Simulation summary

compound  symmetry  case  theory  remark  result
Ni3Ir7  C2/m  (001) in-plane biaxial strain of +0.75%  r2SCAN  -  density of states within about 0.2 eV of the Fermi level 1.034 states/eV per atom; spin polarisation near the Fermi level -9.88 %; largest spin moment on one atom 0.773 μB
C11b niobium disilicide  I4/mmm  shear strain of +6.75% between the [100] and [001] directions  HSE06  -  density of states within about 0.2 eV of the Fermi level 0.246 states/eV per atom; mean Fermi velocity 8.474 10⁵ m/s
Cu2RuIr3  P4mm  cell parameters taken from Ir3NiCu2  BEEF-vdW  -  density of states within about 0.2 eV of the Fermi level 0.853 states/eV per atom
GaCu3S6  Cmmm  -  PBEsol  -  density of states within about 0.2 eV of the Fermi level 0.588 states/eV per atom
D022 InPd3  -  -  AM05  -  density of states within about 0.2 eV of the Fermi level 0.423 states/eV per atom; mean Fermi velocity 6.192 10⁵ m/s
Rh3Pt4  Immm  -  r2SCAN  -  density of states within about 0.2 eV of the Fermi level 1.728 states/eV per atom
In4NSb3  P3m1  -  PBEsol  -  density of states within about 0.2 eV of the Fermi level 0.218 states/eV per atom
NiAgPd2Au2  P3m1  -  PBEsol+SOC  -  density of states within about 0.2 eV of the Fermi level 1.008 states/eV per atom; largest spin moment on one atom 0.330 μB; largest orbital moment on one atom, in size 0.052 μB
HfCsBr3  P6_3/mmc  -  LDA  -  density of states within about 0.2 eV of the Fermi level 0.526 states/eV per atom
AlAuTi  P6_3/mmc  -  LDA  -  density of states within about 0.2 eV of the Fermi level 0.945 states/eV per atom
MgAu2Ga  Fm-3m  +2.4% biaxial strain in the (001) plane  LDA  -  density of states within about 0.2 eV of the Fermi level 0.299 states/eV per atom
AuTa5  C2/m  -  r2SCAN  -  density of states within about 0.2 eV of the Fermi level 0.744 states/eV per atom
Zn2La  Imma  (010) in-plane biaxial strain of +1.5%, no out-of-plane cell relaxation  PBEsol  -  density of states within about 0.2 eV of the Fermi level 0.833 states/eV per atom; energy relative to the unstrained cell 2.012 meV/atom; mean in-plane stress, positive in tension 1.773 GPa
Ge2TeSe6  C2/m  (010) in-plane biaxial strain of +0.8%  LDA  -  density of states within about 0.2 eV of the Fermi level 0.170 states/eV per atom
MnHf4  Ibam  (001) in-plane biaxial strain of +1%  r2SCAN  -  density of states within about 0.2 eV of the Fermi level 1.015 states/eV per atom; spin polarisation near the Fermi level -2.10 %; largest spin moment on one atom 1.904 μB
Ni2PdPtMn2  P4/mmm  -  SCAN  -  density of states within about 0.2 eV of the Fermi level 0.551 states/eV per atom; spin polarisation near the Fermi level -41.99 %; largest spin moment on one atom 3.932 μB
Mg2TaO3  P-3m1  -  LDA  -  density of states within about 0.2 eV of the Fermi level 0.142 states/eV per atom
ZnNaCs2F6  Fm-3m  (111) in-plane biaxial strain of -0.5%  HSE03+SOC  doubtful: the average over energy may be far from the value at the Fermi level itself, and can even change the other way  density of states within about 0.2 eV of the Fermi level 0.871 states/eV per atom
AlCuW  Imma  -  r2SCAN  -  density of states within about 0.2 eV of the Fermi level 0.281 states/eV per atom
In3Ca  Pm-3m  -  r2SCAN  doubtful  density of states within about 0.2 eV of the Fermi level 0.446 states/eV per atom; mean Fermi velocity 8.735 10⁵ m/s
U2NiZnSn2  P-6m2  +1% biaxial strain in the (0001) plane  r2SCAN  -  density of states within about 0.2 eV of the Fermi level 0.803 states/eV per atom; spin polarisation near the Fermi level 40.02 %; largest spin moment on one atom 2.885 μB; energy relative to the unstrained cell 1.749 meV/atom; mean in-plane stress, positive in tension 1.556 GPa
PdGdGe  P-62m  -  HISS  -  density of states within about 0.2 eV of the Fermi level 0.229 states/eV per atom; spin polarisation near the Fermi level 3.81 %; largest spin moment on one atom 7.108 μB
AlZn3La  I4mm  uniaxially strained by -0.8% along [110]  HSE06  -  density of states within about 0.2 eV of the Fermi level 0.314 states/eV per atom
Ag4Au5Sb  P3m1  -  r2SCAN+SOC  -  density of states within about 0.2 eV of the Fermi level 0.258 states/eV per atom